Calculated properties

| crystal | space group | functional | electron effective mass [m_0] |
|---|---|---|---|
| Na2Ge2O5 | C2/m | LDA+U | 0.32 |